Formula & Space group & Theory & Result & expt. \\
\hline
ScBiK$_2$Te$_4$ & #10 & r2SCAN, of the electrons alone, at long wavelengths & refractive index n 2.895; birefringence 0.913 & - \\
Pb2ZnTeO6 & R-3 & r2SCAN, of the electrons alone, at long wavelengths & refractive index n 2.340; birefringence 0.002 & - \\
TlAgTe & F-43m & r2SCAN, of the electrons alone, at long wavelengths & refractive index n 4.361; birefringence 0.000 & - \\
NaH$_3$F$_4$ & #155 & r2SCAN, of the electrons alone, at long wavelengths & refractive index n 1.289; birefringence 0.055 & - \\
LaSBr & P21/c & r2SCAN, of the electrons alone, at long wavelengths & refractive index n 2.196; birefringence 0.142 & - \\
monoclinic Na$_3$ScAl$_2$F$_{12}$ & C2 & r2SCAN, of the electrons alone, at long wavelengths & refractive index n 1.342; birefringence 0.014 & - \\
MgZnSe$_4$C$_4$N$_4$ & #1 & r2SCAN, of the electrons alone, at long wavelengths & refractive index n 1.767; birefringence 0.315 & - \\
vanadyl arsenate & #85 & r2SCAN, of the electrons alone, at long wavelengths & refractive index n 2.111; birefringence 0.293 & - \\
CaCdSe$_4$C$_4$N$_4$ & #2 & r2SCAN, of the electrons alone, at long wavelengths & refractive index n 1.864; birefringence 0.401 & - \\
LaP3O9 & C2/c & r2SCAN, of the electrons alone, at long wavelengths & refractive index n 1.629; birefringence 0.054 & LaP3O9 (amorphous): refractive index = 1.6 (at 546.1 nm) \\
zinc molybdenum oxide & #227 & r2SCAN, of the electrons alone, at long wavelengths & refractive index n 1.961; birefringence 0.000 & - \\
InNaK$_2$P$_2$ & #72 & r2SCAN, of the electrons alone & refractive index n 2.421 & - \\